Task: estimate the RPBE result for the bcc-W Σ11[1-10](113) STGB with Si impurities (1.0 solute atoms per nm²) (remark: the same calculation in r2SCAN missed its lab check).
Answer: segregation energy from its most stable site in bulk W (negative if bound) (most stable site) -1.71 eV